CaFe2O4-type SrY2O4, at 300 K / DFT-r2SCAN / κph 4.4 W/mK / monoisotopic lattice thermal conductivity 4.4 W/mK / lattice thermal conductivity at a grain size of 100 nm 3.4 W/mK / thermal diffusivity of the lattice 1.9 mm²/s / constant-volume heat capacity 2.37 MJ/(m³ K) / heat-capacity-weighted anharmonic linewidth (% of frequency) 2.4 [experiment: thermal conductivity 7.6 W/(m K) (polycrystal, 300 K, 98.8% dense, laser flash)]